## Ga3N2P [Cmc21], (010) surface, 8.8 Å film
HISS results
electron affinity: 3.3 eV

## SrCa3Ge2 [Pmc21], (110) surface, 8.5 Å film
PBEsol results
electron affinity: 2.4 eV

## (11-20)-oriented rhombohedral AuK5P2 surface [R-3m], thickness t = 11.1 Å
PBEsol results
electron affinity: 2.0 eV

## (001)-oriented monoclinic As2Be surface [P21/c], thickness t = 11.0 Å
PBEsol results
electron affinity: 4.8 eV

## Ag3MnF7, (010) film, about 11 Å thick (on the ordered crystal's own axes)
HSE06 results
electron affinity: 4.7 eV

## InAl2As3 [Cc], (010) surface, 6.2 Å film
SOGGA results
electron affinity: 4.7 eV

## monoclinic BrCaO [C2/m], atomically thin sheet, 3-layer stack
r²SCAN results
electron affinity: 4.2 eV

## (110)-oriented tetragonal GeSi3 surface [I-42d], 7.8 Å layer with hydrogen surface passivation
PBEsol results
electron affinity: 3.5 eV

## HgZn3STe3 [P3m1], (11-20) surface, 8.5 Å film
HSE12s results
electron affinity: 3.5 eV

## (100)-oriented monoclinic Al5As6In surface [C2], thickness t = 12.2 Å
EV93 results
electron affinity: 3.7 eV

## (100)-oriented monoclinic GaInTe3 surface [C2], thickness t = 19.1 Å
r²SCAN results
remark: doubtful: the cell's symmetry or starting geometry may have kept it from a lower structure
electron affinity: 4.6 eV

## (110)-oriented tetragonal Ag2BrCl surface [I-42d], thickness t = 10.6 Å
r²SCAN results
electron affinity: 4.6 eV